formula; case; functional; remark; result
H_i in a-Ga-Zn-O (Ga:Zn = 1:2); 156-atom sample no. 5; HSE06 (relaxed in HSE06) + transition-state theory with r2SCAN prefactors; "a learned potential made the glass; the activation energy is too high, to judge by measurements"; "log₁₀ Dq (cm² s⁻¹), q = +1, at 100 °C -19.7; log₁₀ Dq (cm² s⁻¹), q = +1, at 200 °C -15.9; log₁₀ Dq (cm² s⁻¹), q = +1, at 300 °C -13.4"
H_i in a-In-Si-O (In:Si = 5:1); 155-atom sample no. 3; HSE06 + transition-state theory with r2SCAN prefactors; "a learned potential made the glass; the activation energy is too high, to judge by measurements on In-Ga-Zn oxides"; trap-limited defect diffusivity at 400 °C as log10(D in cm²/s), EF at the CBM, trapping in charge state -1 -12.0
H interstitial in amorphous In-Ga-Zn-O (In:Ga:Zn = 2:1:1); mean over samples; HSE06 (relaxed in HSE06) + transition-state theory with r2SCAN prefactors; "a learned potential made the glass; the activation energy is too high, to judge by measurements"; trap-limited defect diffusivity at 100 °C as log10(D in cm²/s), EF at the CBM, trapping in charge state -1 -18.2
H_i in a-In-Ti-O (In:Ti = 5:1); mean over samples; HSE06 + transition-state theory with r2SCAN prefactors; "a learned potential made the glass; the activation energy is too high, to judge by measurements on In-Ga-Zn oxides"; "trap-limited defect diffusivity at 100 °C as log10(D in cm²/s), EF at the CBM, trapping in charge state -1 -18.4; trap-limited defect diffusivity at 200 °C as log10(D in cm²/s), EF at the CBM, trapping in charge state -1 -14.8; trap-limited defect diffusivity at 300 °C as log10(D in cm²/s), EF at the CBM, trapping in charge state -1 -12.4; trap-limited defect diffusivity at 400 °C as log10(D in cm²/s), EF at the CBM, trapping in charge state -1 -10.7"
missing oxygen atom in amorphous In-Zn oxide with an In-to-Zn atomic ratio of 1:1; 162-atom sample no. 4; DD-PBE0 + transition-state theory with r2SCAN prefactors; "a learned potential made the glass; not checked against measurements"; "trap-limited defect diffusivity at 200 °C as log10(D in cm²/s), EF at the CBM, trapping in charge state 0 -16.7; trap-limited defect diffusivity at 300 °C as log10(D in cm²/s), EF at the CBM, trapping in charge state 0 -14.1"
H interstitial in amorphous In-Ga-Zn-O (In:Ga:Zn = 5:1:3); 168-atom sample no. 4; HSE06 + transition-state theory with r2SCAN prefactors; "a learned potential made the glass; the activation energy is too high, to judge by measurements"; "log₁₀ Dq (cm² s⁻¹), q = +1, at 100 °C -17.0; log₁₀ Dq (cm² s⁻¹), q = +1, at 200 °C -14.1; log₁₀ Dq (cm² s⁻¹), q = +1, at 300 °C -12.2; log₁₀ Dq (cm² s⁻¹), q = +1, at 400 °C -10.9"
H_i in a-In-Zn-O (In:Zn = 1:3); 153-atom sample no. 3; HISS + transition-state theory with r2SCAN prefactors; "a learned potential made the glass; the activation energy is too high, to judge by measurements"; log₁₀ Dq (cm² s⁻¹), q = +1, at 100 °C -21.4
oxygen vacancy in amorphous indium–gallium–zinc oxide (In:Ga:Zn atomic ratio 1:4:1); 174-atom sample no. 5; HISS + transition-state theory with r2SCAN prefactors; "a learned potential made the glass; not checked against measurements"; "log₁₀ Dq (cm² s⁻¹), q = +2, at 100 °C -24.6; log₁₀ Dq (cm² s⁻¹), q = +2, at 200 °C -19.4; log₁₀ Dq (cm² s⁻¹), q = +2, at 300 °C -16.0; log₁₀ Dq (cm² s⁻¹), q = +2, at 400 °C -13.7"
H_i in a-Ga-Zn-O (Ga:Zn = 1:1); mean over samples; HSE06 + transition-state theory with r2SCAN prefactors; "a learned potential made the glass; the activation energy is too high, to judge by measurements"; trap-limited defect diffusivity at 100 °C as log10(D in cm²/s), EF at the CBM, trapping in charge state -1 -16.9
interstitial H in amorphous In-Ga-Zn oxide (In:Ga:Zn = 1:2:1); 171-atom sample no. 2; HISS + transition-state theory with r2SCAN prefactors; "a learned potential made the glass; the activation energy is too high, to judge by measurements"; "log₁₀ Dq (cm² s⁻¹), q = +1, at 100 °C -18.7; log₁₀ Dq (cm² s⁻¹), q = +1, at 200 °C -15.1; log₁₀ Dq (cm² s⁻¹), q = +1, at 300 °C -12.8; log₁₀ Dq (cm² s⁻¹), q = +1, at 400 °C -11.3"
oxygen vacancy in amorphous indium–gallium–zinc oxide (In:Ga:Zn atomic ratio 1:3:6); 154-atom sample no. 8; HISS + transition-state theory with r2SCAN prefactors; "a learned potential made the glass; not checked against measurements"; "log₁₀ Dq (cm² s⁻¹), q = +2, at 100 °C -15.5; log₁₀ Dq (cm² s⁻¹), q = +2, at 200 °C -12.5; log₁₀ Dq (cm² s⁻¹), q = +2, at 300 °C -10.7; log₁₀ Dq (cm² s⁻¹), q = +2, at 400 °C -9.4"
interstitial H in amorphous In-Si-Zn oxide (In:Si:Zn = 3:1:2); 145-atom sample no. 1; HSE06 + transition-state theory with r2SCAN prefactors; "a learned potential made the glass; the activation energy is too high, to judge by measurements on In-Ga-Zn oxides"; "log₁₀ Dq (cm² s⁻¹), q = +1, at 100 °C -18.8; log₁₀ Dq (cm² s⁻¹), q = +1, at 200 °C -15.1; log₁₀ Dq (cm² s⁻¹), q = +1, at 300 °C -12.7; log₁₀ Dq (cm² s⁻¹), q = +1, at 400 °C -11.1"
interstitial H in amorphous In-Ga oxide (In:Ga = 1:2); 180-atom sample no. 8; HSE06 (relaxed in HSE06) + transition-state theory with r2SCAN prefactors; "a learned potential made the glass; the activation energy is too high, to judge by measurements"; "log₁₀ Dq (cm² s⁻¹), q = +1, at 100 °C -22.1; log₁₀ Dq (cm² s⁻¹), q = +1, at 200 °C -17.6; log₁₀ Dq (cm² s⁻¹), q = +1, at 300 °C -14.7; log₁₀ Dq (cm² s⁻¹), q = +1, at 400 °C -12.7"
H interstitial in amorphous In-Hf-Zn-O (In:Hf:Zn = 3:1:2); 145-atom sample no. 3; r2SCAN + transition-state theory; "a learned potential made the glass; the activation energy is too high, to judge by measurements on In-Ga-Zn oxides"; "log₁₀ Dq (cm² s⁻¹), q = +1, at 100 °C -17.9; log₁₀ Dq (cm² s⁻¹), q = +1, at 200 °C -14.5; log₁₀ Dq (cm² s⁻¹), q = +1, at 300 °C -12.3; log₁₀ Dq (cm² s⁻¹), q = +1, at 400 °C -10.8"
interstitial H in amorphous InGaZnO4 (cooled at 270 K/ps); 168-atom sample no. 8; HISS + transition-state theory with r2SCAN prefactors; "a learned potential made the glass; the activation energy is too high, to judge by measurements"; "trap-limited defect diffusivity at 100 °C as log10(D in cm²/s), EF at the CBM, trapping in charge state -1 -15.5; trap-limited defect diffusivity at 200 °C as log10(D in cm²/s), EF at the CBM, trapping in charge state -1 -12.7; trap-limited defect diffusivity at 300 °C as log10(D in cm²/s), EF at the CBM, trapping in charge state -1 -10.9; trap-limited defect diffusivity at 400 °C as log10(D in cm²/s), EF at the CBM, trapping in charge state -1 -9.6"
H_i in a-In-W-O (In:W = 5:1); 165-atom sample no. 1; HSE06 + transition-state theory with r2SCAN prefactors; "a learned potential made the glass; the activation energy is too high, to judge by measurements on In-Ga-Zn oxides"; "trap-limited defect diffusivity at 100 °C as log10(D in cm²/s), EF at the CBM, trapping in charge state -1 -19.0; trap-limited defect diffusivity at 200 °C as log10(D in cm²/s), EF at the CBM, trapping in charge state -1 -15.3; trap-limited defect diffusivity at 300 °C as log10(D in cm²/s), EF at the CBM, trapping in charge state -1 -12.8; trap-limited defect diffusivity at 400 °C as log10(D in cm²/s), EF at the CBM, trapping in charge state -1 -11.1"